Calculated properties

compound & space group & case & theory & result \\
\hline
rubidium lithium zirconium fluoride RbLiZrF6 & P312 & keeping the RbLiTiF6 lattice & DFT (r2SCAN) & average distance from each atom to its closest neighbor 2.065 Å; Zr-site bond length averaged over the 6 nearest neighbours 2.006 Å \\
hexagonal antiperovskite Ba3NBi & - & keeping the Ba3NSb lattice & hybrid DFT (HSE06) & average distance from each atom to its closest neighbor 2.891 Å; Bi-site bond length averaged over the 12 nearest neighbours 3.926 Å \\
V3Ru & Immm & on the lattice of Nb3Ru & DFT (r2SCAN) & average distance from each atom to its closest neighbor 2.775 Å; V-site bond length averaged over the 8 nearest neighbours 2.799 Å \\
sodium lithium actinium phosphide NaLi2AcP2 & P-3m1 & (0001)-plane biaxial strain: -4.5%, cell clamped out of plane & DFT (r2SCAN) & average distance from each atom to its closest neighbor 2.636 Å; distance from phosphorus to the closest atom in its first coordination shell 2.519 Å; longest P–X distance (X = first-shell neighbor) 3.098 Å \\
indium sulfide In3S2 & R-3m & keeping the Sc3S2 lattice & DFT (r2SCAN) & average distance from each atom to its closest neighbor 2.645 Å; In-site bond distance averaged over the first neighbor shell 2.672 Å \\
C1 N5 Ti2 V4 & P3m1 & keeping the Ti2W4CN5 lattice & DFT (r2SCAN) & average distance from each atom to its closest neighbor 2.145 Å; V-site bond length averaged over the 6 nearest neighbours 2.148 Å \\
indium gallium aluminum phosphide InGa2Al2P5 & Imm2 & keeping the InGa2Al2As5 lattice & DFT (r2SCAN) & average distance from each atom to its closest neighbor 2.467 Å; P-site bond length averaged over the 4 nearest neighbours 2.494 Å \\
TaNbCo6Al4 & I4/mmm & -2.25% biaxial strain in the (001) plane, other dimensions held & DFT (r2SCAN) & average distance from each atom to its closest neighbor 2.440 Å; distance from tantalum to the closest atom in its first coordination shell 2.642 Å; longest Ta–X distance (X = first-shell neighbor) 2.721 Å \\
KSe (dipotassium diselenide) & P-6m2 & keeping the RbSe lattice & DFT (r2SCAN) & average distance from each atom to its closest neighbor 2.978 Å; K-site bond length averaged over the 6 nearest neighbours 3.517 Å \\
As4 Ga2 In5 Sb3 & R3m & -3.6% [0001] uniaxial strain, lateral dimensions fixed & DFT (r2SCAN) & average distance from each atom to its closest neighbor 2.596 Å; distance from indium to the closest atom in its first coordination shell 2.587 Å; longest In–X distance (X = first-shell neighbor) 2.768 Å \\
Bi3AsSe6 & R3m & +2% biaxial strain in the (0001) plane, other dimensions held & r2SCAN+D3(BJ) & average distance from each atom to its closest neighbor 2.853 Å; distance from arsenic to the closest atom in its first coordination shell 2.713 Å; longest As–X distance (X = first-shell neighbor) 2.899 Å \\
HgO (mercury oxide) & R3m & keeping the CdO lattice & DFT (r2SCAN) & average distance from each atom to its closest neighbor 2.190 Å; Hg-site bond length averaged over the 4 nearest neighbours 2.207 Å \\
barium gallium silicide BaGaSi & P-6m2 & keeping the BaCuSi lattice & DFT (r2SCAN) & average distance from each atom to its closest neighbor 2.758 Å; Ga-site bond length averaged over the 3 nearest neighbours 2.398 Å \\
rhenium rhodium cobalt silicide ReRhCoSi & F-43m & keeping the MnRhCoSi lattice & DFT (r2SCAN) & average distance from each atom to its closest neighbor 2.510 Å; Re-site bond length averaged over the 8 nearest neighbours 2.510 Å \\
intermetallic Ag5Li & Pmmm & keeping the Ag5Cu lattice & DFT (r2SCAN) & average distance from each atom to its closest neighbor 2.818 Å; Li-site bond length averaged over the 12 nearest neighbours 2.823 Å \\
cadmium lead fluoride CdPbF6 & R-3 & keeping the CdRhF6 lattice & DFT (r2SCAN) & average distance from each atom to its closest neighbor 2.079 Å; Pb-site bond length averaged over the 6 nearest neighbours 2.062 Å \\